{"compound": "CoCuSi2", "space_group": "Pmc21", "method": "GGA-PBEsol", "computed bandgap energy [eV]": 0.00}
{"compound": "(111)-oriented cuprous oxide surface", "space_group": "Pn-3m, cubic", "system": "9.8 Å film", "measured": "bulk Cu2O (Pn-3m): band gap 2.16 eV", "method": "GGA-PBEsol", "computed bandgap energy [eV]": 0.54}